DFT results

the reaction Ti(N(CH3)2)3(Cp)* → Ti(N(CH3)2)2(Cp)* + N(CH3)2* on Si-terminated C54-TiSi2(111) precovered with 4.4 I per nm² (slab cell with a surface area of 1.82 nm²) was studied in rev-vdW-DF2 (remark: the layer rearranges into a higher form than its reference, and a lower one may exist), where its Ti-N distance in the transition state (breaking bond) equals 3.74 Å, its magnitude of the transition state's imaginary frequency (rigid slab) equals 137 cm-1, its net Bader charge on the adsorbate in the transition state equals -0.17 e and its zero-point correction to the forward barrier equals 0.04 eV.